Calculated properties

RbK2H2F in #139 | r²SCAN | hole mass (harmonic mean over directions) 1.494 m_e
SnAu2F8 in #2 | HSE06+D3(BJ) (remark: doubtful) | hole mass (harmonic mean over directions) 5.171 m_e
YAlCO in #186 | BEEF-vdW | hole mass (harmonic mean over directions) 0.636 m_e
Ta2NbVO10 in #6 | r²SCAN | hole mass (harmonic mean over directions) 1.268 m_e
LaPtI in #164 | mBEEF | hole mass (harmonic mean over directions) 0.921 m_e
RbVN2 in #122 | rMS-RPBEl (remark: doubtful) | hole mass (harmonic mean over directions) 0.414 m_e
Li2TlCl3 in #115 | HISS | hole mass (harmonic mean over directions) 1.740 m_e | shear modulus (Hill average) 10.08 GPa | Young's modulus (Hill average) 26.84 GPa | elastic constant C11 44.97 GPa | elastic constant C12 13.16 GPa | elastic constant C13 21.03 GPa
Al4Te4BrClI2 in #1 | EV93 | hole mass (harmonic mean over directions) 0.781 m_e
CdMgZn4Te6 in #8 | r²SCAN | hole mass (harmonic mean over directions) 0.336 m_e | energy of mixing from CdZn5Te6 and CdMg5Te6 in the Cm structure 10.22 meV/atom
LaInZnTe2Se in #6 | HSE | hole mass (harmonic mean over directions) 0.457 m_e | shear modulus (Hill average) 12.64 GPa | Young's modulus (Hill average) 30.50 GPa | energy of mixing from LaInZnTe3 and LaInZnSe3 in the P21/m structure 9.642 meV/atom | Poisson's ratio (Hill average) 0.206 | longitudinal speed of sound in a polycrystal 2.563 km/s
RbMgAuTe2 in #67 | mBJ | hole mass (harmonic mean over directions) 0.805 m_e
LiGaSe2 in I-42d | r²SCAN | hole mass (harmonic mean over directions) 0.491 m_e | median energy of the optical transitions 6.065 eV
indium(III) sulfide in #36 | rVV10 (remark: doubtful) | hole mass (harmonic mean over directions) 0.797 m_e
Mg2Cd2S3Te in R3m | r²SCAN+rVV10 | hole mass (harmonic mean over directions) 0.476 m_e
Zn2Cd4S5Se in #1 | AM05 | hole mass (harmonic mean over directions) 0.311 m_e | energy of mixing from Zn6S5Se and Cd6S5Se in the C222 structure 6.808 meV/atom
Al5As4P in I-4 | HSE | hole mass (harmonic mean over directions) 0.274 m_e
Rb2Li2Zn2Te3S in #5 | GGA-PBEsol (remark: doubtful: it relaxed to a cell whose proportions differ from the given one's by over 8%) | hole mass (harmonic mean over directions) 0.691 m_e | energy of mixing from RbLiZnTe2 and RbLiZnS2 in the I-4m2 structure 18.87 meV/atom
MgPbS2 in #12 | WC | hole mass (harmonic mean over directions) 0.636 m_e
Mg2CdHg5Se2Te6 in #1 | r²SCAN (remark: doubtful: the gap is so narrow that the bands may be inverted) | hole mass (harmonic mean over directions) 0.087 m_e
Hf3PtSe8 in #12 | r²SCAN+D3(BJ)-ATM | hole mass (harmonic mean over directions) 0.375 m_e
In7GaSe8 in #8, 2D sheet, 2 layers thick | DFT-LDA | hole mass (harmonic mean over directions) 2.216 m_e
Al5GaTe6 in Cm | r²SCAN+D3(BJ) | hole mass (harmonic mean over directions) 0.348 m_e | shear modulus (Hill average) 15.75 GPa | Young's modulus (Hill average) 38.93 GPa | energy of mixing from GaTe and AlTe in the R-3m structure -4.425 meV/atom | Poisson's ratio (Hill average) 0.236
Ca4BiAsO in #63 | SCAN | hole mass (harmonic mean over directions) 0.253 m_e
SrCaSb in I4/mmm | r²SCAN | hole mass (harmonic mean over directions) 1.499 m_e